Calculated properties

crystal; space group; case; functional; remark; result
Ag diffusion in bulk hcp Ru; -; -; RPBE; the same calculation in r2SCAN missed its lab check; energy barrier for migration of the pair formed by Ag on a Ru site and a Ru vacancy 2.17 eV
a free-standing (011) film of 8 cation layers cut from polar orthorhombic (Pca21) HfO2; -; polar axis c, at -3% biaxial strain, with 1 × (OH⁻ added on the positive face and H⁺ added on the negative face) per 35 Å² cell; PBEsol on r2SCAN+rVV10 geometries; "not checked against measurements; the bare film is only metastable; it may have no barrier to the lower form; only metastable"; reaction energy relative to the bare film per pair of charges added to the surfaces, with uptake of H2O (negative if favorable) -4.357 eV
HF2⁻-mediated Si–N bond breaking in the Si(NH2)3-NH2 cluster model of silicon nitride in water; -; 2 added explicit waters, c(etchant) = 1 mol/L, along the associative path; PBE0-D3(BJ)/SMD//B3LYP-D4; "this method missed its lab check; ωB97M-V's Si-N barriers are far below those from measured etch rates"; "largest free energy barrier at 25 °C measured from the reactants or any preceding minimum 47.0 kJ mol⁻¹; log10(k_Eyring/s⁻¹) per bond at 25 °C with 1 mol/L etchant 4.6"
alpha-quartz SiO2; P3221; Hg on Si's site, charge +1, spin 3/2, about C1 symmetry, nucleus: Si with 4 O at 1.60 to 1.67 Å, 1.67 Å from the atom with the most spin; HSE06; "a lower, rearranged state exists; the ground state is unsure"; "site spin magnetisation (Voronoi-cell integration) -0.001 electrons; local s-channel spin population (PAW-sphere projection) -0.004 electrons; p-orbital spin population in the atom's PAW sphere -0.007 electrons; d-orbital spin population in the atom's PAW sphere 0.003 electrons"
SiO2 (amorphous, Si:OH = 6:1, model formula Si36O75H6); -; reaction Si-O + HBr → Si-Br + H-O of one molecule with one Si-O bond, one bond chosen for product stability, 1.61 Å long, coordination 4 O at the attacked Si and 2 Si at the leaving O, angle at that O 141°; r2SCAN+rVV10; "this method missed its lab check on reaction energies; the glass is a bond-switching model"; "reaction free energy (25 °C, 1 bar of each gas) 0.46 eV; reaction free energy (400 °C, 1 bar of each gas) 1.04 eV; reaction free energy (900 °C, 1 bar of each gas) 1.77 eV"
amorphous Ga-Zn-O with Ga:Zn = 1:5; -; O atom (bonded to 1 Ga and 2 Zn at 1.80 to 1.98 Å), melt-quench model no. 6, without defects; r2SCAN; "such values missed their lab check; a learned potential made the glass"; "¹⁷O quadrupolar coupling constant C_Q 4.34 MHz; EFG asymmetry parameter η 0.33"
amorphous In-Ga-Zn oxide (In:Ga:Zn = 2:1:3); -; 12 Ga atoms, defect-free, quenched sample 5; r2SCAN; "such values missed their lab check; a learned potential made the glass"; "mean absolute ⁷¹Ga NQCC (C_Q) over all Ga nuclei 16.7 MHz; average magnitude of C_Q(⁷¹Ga) for the 9 Ga atoms bonded to 4 O 16.5 MHz; average magnitude of C_Q(⁷¹Ga) for the 3 Ga atoms bonded to 5 O 17.3 MHz"
decomposition of surface-bound HCOOH to surface-bound CHOH and O on Ir(211) with 9.1 coadsorbed CO per nm²; -; 1.09 nm² of surface per periodic cell; rev-vdW-DF2; the barrier may be too high, as the path starts above the reactants' lowest state; "r(O···C) of the scissile bond in the transition structure 1.98 Å; absolute value of the transition-state imaginary frequency, frozen slab 213 cm⁻¹; net Bader charge of the adsorbate at the transition state -0.53 e; ZPE correction to Ea,fwd -0.08 eV"
Si(110):H (1 H per top Si); -; etch step (*Si)(*SiH)2Si(OCH3) + H2O(g) → (*Si)(*SiH)Si(OCH3)(OH) + *SiH2 (H2O breaking the Si-Si chain bond), computational cell spanning 1.25 nm² in the surface plane; HSE06-D3(BJ)//r2SCAN+rVV10 with a CCSD(T) cluster correction; r2SCAN+rVV10 missed its lab check on barriers; "activation energy from the adsorbed state 2.41 eV; ETS (relative to separated reactants) 2.23 eV; activation energy of the reverse reaction 1.90 eV; ΔE‡_overall (maximum of Ej − Ei with state j after state i) 2.41 eV"
α-Al2O3; R-3c, rhombohedral; Ca-on-Al substitution, charge +1, spin 1, about C1 symmetry, nucleus: Ca with 6 O at 2.08 to 2.29 Å, part of the defect, 4.08 Å from the atom with the most spin; HSE06; the isotropic part lacks core polarization; "⁴³Ca Fermi contact coupling -11.6 MHz; anisotropic ⁴³Ca hyperfine constant b (A∥ = a + 2b) 1.72 MHz"
amorphous Ga-Zn-O with Ga:Zn = 1:1; -; "O atom (bonded to 3 Ga; to 3 Ga and 1 Zn without the defect; 3.37 Å from the defect) at interstitial H (charge -1; as a hydroxyl; nearest metals Zn at 2.2 Å, Zn at 2.3 Å, Ga at 2.4 Å, Ga at 2.5 Å and Zn at 2.6 Å)"; HSE06 on r2SCAN geometries; "such values missed their lab check; a learned potential made the glass; metals trap two of the electrons; includes a lasting rearrangement of the glass"; ¹⁷O quadrupolar coupling constant C_Q 4.80 MHz
bare Mo(110) surface; -; ordered monolayer of the sulfonic acid C10H5F17O3S (R-SO3H → RSO3* + ½ H2, R = 1H,1H,2H,2H-perfluorodecyl), packing density 3.58 molecules/nm², 1 per supercell; r2SCAN+rVV10 on rev-vdW-DF2 geometries; not checked against measurements; "SAM formation energy per molecule vs the unfunctionalized surface and gas-phase precursor (negative if exothermic) -3.44 eV; work function Φ of the uncoated substrate 4.76 eV"
reaction CO* → C* + O* on Al/Co-terminated CoAl(110) precovered with 6.6 CO per nm²; -; 0.91 nm² of surface per periodic cell; harmonic transition-state theory on RPBE//rev-vdW-DF2; "the layer rearranges into a higher form than its reference, and a lower one may exist; any barrier to entering the layer is left out"; log10 of the reactive sticking probability at 300 °C, assuming no blocking by the layer -14.3
HI adsorbed on the Al-terminated RuAl(100) surface pre-covered by 13.0 O nm⁻²; -; 1.07 nm² of surface per periodic cell; rev-vdW-DF2; "the surface itself rearranges; the layer rearranges into a lower form than its reference; the layer has a lower arrangement that the search missed; may include a further rebuilding of the surface"; d(I–H) in the adsorbate 1.64 Å
a free-standing (001) film of 6 cation layers cut from polar orthorhombic (Pca21) ZrO2; -; polar axis c, 1×2 cell, with 2 × (OH⁻ added on the positive face and H⁺ added on the negative face), doped with 1 La for Zr and 1 interstitial H per 53 Å² cell, dopants in the middle layers; r2SCAN+rVV10; not checked against measurements; "average ECN of La 6.2; avg. bond length (La) 2.388 Å; average q_Bader(La) 2.16 e; minimum La–H distance 3.13 Å; avg. bond-vector change (far from dopants) 0.13 Å"
the reaction Co(CH2CHCH2)(CO)3* → Co(CH2CHCH2)(CO)2* + CO* on Co(0001); -; -; optB88-vdW//rev-vdW-DF2; "the same calculation in rev-vdW-DF2 missed its lab check; it probably has a faster way to split; the saddle is mainly another motion than the bond's breaking"; energy of the activated complex relative to the reactant in the gas phase -2.33 eV